Calculated properties

trigonal Hf₄SeS₃Te₄ (P3m1), two-dimensional (2D) nanosheet, number of layers: 2 / DFT (LDA) / WF: 5.1 eV
MoPt2-type VPt₂(001) surface (Immm), 12.6 Å thin film / PET-OMat-S (machine-learned potential) / surface energy σ: 2.1 J/m^2
TaSiC2 (P-4m2) / LAK / DOS within ~0.4 eV of E_F: 0.500 states/eV per atom
monoclinic ordered HfS₁.₅Se₀.₅ (Cm) / DFT (LDA) (remark: doubtful) / average electron effective mass: 0.49 mₑ
SnGeO4 (Pmn21), (010) surface, 9.3 Å film / DFT-PBE / VBM depth below vacuum: 8.1 eV
CdZnS2 (P3m1), Hg substituting for Cd (site 2 of 2), 1 in 8 / HSE06@PBE / calculated largest spacing between adjacent energy levels near the Fermi level: 2.043 eV / calculated E_gap (HOMO-LUMO): 2.043 eV
tetragonal IrCuAl₄(100) surface (I422), 6.0 Å thin film / DFT-r2SCAN / calculated band gap: 0.0 eV
tetragonal Hf₂ZrTiO₈ (P4̄2m) / revPBE / calculated largest spacing between adjacent energy levels near the Fermi level: 3.365 eV / calculated E_gap (HOMO-LUMO): 3.365 eV
ZrTaCN (P3m1), (11-20) surface, 9.4 Å film / rev-vdW-DF2 / WF: 4.0 eV
MgTiCo6C2 (P4/mmm), neutral Ti-on-Co antisite (site 1 of 3), 40-atom cell, from the pure elements / DFT-r2SCAN (remark: doubtful: it includes the strain energy of another functional's geometry) / defect formation energy: 0.9 eV
GeSiN2O (P21) / HSE06@PBE / calculated direct gap E_g,dir: 5.155 eV
hexagonal NbWMo₂S₈ (P6̄m2) / LDA (VWN) / DOS within ~0.4 eV of E_F: 0.188 states/eV per atom